{"compound": "monoclinic HfO2", "space_group": "P2_1/c, monoclinic", "system": "Mg–Y defect pair (Mg_Hf–Y_Hf), charge 0, spin 1/2, about C1 symmetry, nucleus: Hf with 7 O at 2.05 to 2.29 Å, 2.29 Å from the atom with the most spin", "method": "PBEsol on HSE06 geometries", "remark": "the isotropic part lacks core polarization", "A_iso(¹⁷⁷Hf) [MHz]": -7.22, "¹⁷⁷Hf anisotropic hyperfine parameter b (A∥ = a + 2b) [MHz]": 0.34}
{"compound": "HfZrO4", "space_group": "Pc", "system": "La on Zr's site next to W on Hf's site, polar orthorhombic phase, Hf and Zr in alternate (001) planes, charge 0, spin 1/2, about C1 symmetry, nucleus: Hf with 7 O at 2.04 to 2.25 Å, 3.84 Å from the atom with the most spin", "method": "DFT-HSE06", "remark": "hardly checked against measurements for such a metal; the isotropic part lacks core polarization", "A_iso(¹⁷⁷Hf) [MHz]": 4.24, "¹⁷⁷Hf anisotropic hyperfine parameter b (A∥ = a + 2b) [MHz]": 0.43}
{"compound": "tetragonal HfSiO4", "space_group": "I4_1/amd, tetragonal", "system": "Al–vacancy defect pair (Al_Si–v_O), charge 0, spin 1/2, about Cs symmetry, nucleus: Hf with 7 O at 2.05 to 2.24 Å, 3.64 Å from the atom with the most spin", "method": "r²SCAN on HSE06 geometries", "remark": "the isotropic part lacks core polarization", "A_iso(¹⁷⁷Hf) [MHz]": 76.5, "¹⁷⁷Hf anisotropic hyperfine parameter b (A∥ = a + 2b) [MHz]": 8.82}
{"compound": "wurtzite AlN", "space_group": "P6_3mc, hexagonal", "system": "C–Hf defect pair (C_N–Hf_Al), charge -1, spin 1/2, about Cs symmetry, nucleus: Hf with 1 C at 2.05 Å and 3 N at 2.06 to 2.14 Å, part of the defect and with the most spin", "method": "DD-PBE0 on HSE06 geometries", "remark": "hardly checked against measurements for such a metal; the orbital term is left out, and may be large; the isotropic part lacks core polarization", "A_iso(¹⁷⁷Hf) [MHz]": 88.4, "¹⁷⁷Hf anisotropic hyperfine parameter b (A∥ = a + 2b) [MHz]": 23.6}